1. tetragonal Au1 Rh1 Ta1 in I4mm, No. 107, -3.6% biaxial strain parallel to (001), zero out-of-plane strain: PET-OMat-S (machine-learned potential) strain-induced change in total energy 70.78 meV atom⁻¹, avg. in-plane stress (+ = tension) -20.92 GPa
2. orthorhombic Cu1 Se2 Sr1 in Cmcm, No. 63, -1.2% (001) biaxial strain: SevenNet-l3i5 (machine-learned potential) strain-induced change in total energy 1.680 meV atom⁻¹, avg. in-plane stress (+ = tension) -0.869 GPa
3. cubic Co1 Hf1 Ni1 Sc1 in F-43m, No. 216, strained +2.25% in shear between [001] and [110]: MACE-MPA-0 (machine-learned potential) strain-induced change in total energy 1.225 meV atom⁻¹, shear stress τ 1.108 GPa
4. tetragonal Rh1 Ti4 Zn1 in P4/nmm, No. 129, uniaxial [110] strain of +1.5%: PET-OMAD-S (machine-learned potential) strain-induced change in total energy 1.324 meV atom⁻¹, uniaxial stress σ (positive in tension) 1.882 GPa
5. monoclinic Ag1 Ca2 S4 Sc1 in P2/m, No. 10, uniaxial [100] strain of -1.2%: MACE-MPA-0 (machine-learned potential) strain-induced change in total energy 0.776 meV atom⁻¹, uniaxial stress σ (positive in tension) -0.969 GPa
6. double perovskite Ba2YSbO6, strained +2.25% in shear between [110] and [001]: PET-OMAD-S (machine-learned potential) strain-induced change in total energy 1.609 meV atom⁻¹, shear stress τ 1.539 GPa
7. orthorhombic Ag1 Cs1 Np1 S3 in Cmcm, No. 63, +2.4% (001) biaxial strain: PET-OMat-S (machine-learned potential) strain-induced change in total energy 6.226 meV atom⁻¹, avg. in-plane stress (+ = tension) 1.406 GPa
8. K2Cd2STeSe in Cm, -1.5% biaxial strain in the (001) plane: r2SCAN meta-GGA strain-induced change in total energy 1.860 meV atom⁻¹, avg. in-plane stress (+ = tension) -0.552 GPa
9. Cs2InBiI6 in Fm-3m, -1.5% biaxial strain in the (111) plane: r2SCAN meta-GGA strain-induced change in total energy 1.276 meV atom⁻¹, avg. in-plane stress (+ = tension) -0.262 GPa
10. rhombohedral Al4 As4 In1 Sb1 in R3m, No. 160, +1% (0001) biaxial strain: MACE-MPA-0 (machine-learned potential) strain-induced change in total energy 1.968 meV atom⁻¹, avg. in-plane stress (+ = tension) 1.209 GPa
11. rhombohedral Cs1 F6 Tc1 in R-3m, No. 166, +3% (0001) biaxial strain: r2SCAN meta-GGA strain-induced change in total energy 1.522 meV atom⁻¹, avg. in-plane stress (+ = tension) 0.662 GPa
12. Sc2Ti6N in Fm-3m, -3% uniaxial strain along [001]: CHGNet 0.3.0 (machine-learned potential) strain-induced change in total energy 0.923 meV atom⁻¹, uniaxial stress σ (positive in tension) -0.448 GPa
13. NaTaF6 in Fm-3m, +3% biaxial strain in the (111) plane: DFT (PBEsol) strain-induced change in total energy 1.982 meV atom⁻¹, avg. in-plane stress (+ = tension) 0.594 GPa
14. Cs2PbTe2 in Ibam, -1.2% biaxial strain in the (001) plane: DFT (PBEsol) strain-induced change in total energy 1.286 meV atom⁻¹, avg. in-plane stress (+ = tension) -0.349 GPa
15. cassiterite (SnO2), -3% (100) biaxial strain: MACE-MPA-0 (machine-learned potential) strain-induced change in total energy 18.05 meV atom⁻¹, avg. in-plane stress (+ = tension) -7.677 GPa
16. trigonal S1 Se9 Zr5 in P3m1, No. 156, -3% (0001) biaxial strain: r²SCAN+D3(BJ) strain-induced change in total energy 21.50 meV atom⁻¹, avg. in-plane stress (+ = tension) -4.785 GPa
17. tetragonal Nb1 O4 Ti1 in I-4m2, No. 119, strained +4.5% in shear between [100] and [001]: MACE-MPA-0 (machine-learned potential) strain-induced change in total energy 2.993 meV atom⁻¹, shear stress τ 1.767 GPa
18. trigonal Hf2 S5 Se1 Sn1 in P3m1, No. 156, -3% (0001) biaxial strain: rev-vdW-DF2 strain-induced change in total energy 21.96 meV atom⁻¹, avg. in-plane stress (+ = tension) -5.269 GPa
19. orthorhombic C1 V2 Zr1 in Cmcm, No. 63, +2.4% biaxial strain parallel to (010), zero out-of-plane strain: PET-OMat-S (machine-learned potential) strain-induced change in total energy 20.63 meV atom⁻¹, avg. in-plane stress (+ = tension) 10.29 GPa
20. chalcopyrite CdGeAs2, -0.75% (110) biaxial strain: DFT (PBEsol) strain-induced change in total energy 1.069 meV atom⁻¹, avg. in-plane stress (+ = tension) -0.863 GPa
21. In5GaP6 in P3m1, +2% biaxial strain in the (0001) plane, other dimensions held: r2SCAN meta-GGA strain-induced change in total energy 9.582 meV atom⁻¹, avg. in-plane stress (+ = tension) 3.057 GPa
22. hexagonal Cd1 Li1 Yb1 in P-6m2, No. 187, uniaxial [11-20] strain of -3%: SevenNet-l3i5 (machine-learned potential) strain-induced change in total energy 2.723 meV atom⁻¹, uniaxial stress σ (positive in tension) -1.041 GPa
23. CaAgTeF in P4/nmm, -0.5% uniaxial strain along [001]: r2SCAN meta-GGA strain-induced change in total energy 0.120 meV atom⁻¹, uniaxial stress σ (positive in tension) -0.271 GPa
24. triclinic Hf12 S1 Te3 in P1, No. 1, +3.6% (001) biaxial strain: r2SCAN meta-GGA (remark: doubtful) strain-induced change in total energy 36.07 meV atom⁻¹